Calculated properties

At the PET-OMAD-S (machine-learned potential) level, the neutral point defect V_Cu (site 2 of 2) in RhCu2In [#119] (32-atom cell, from the pure elements) shows a formation energy of 0.86 eV.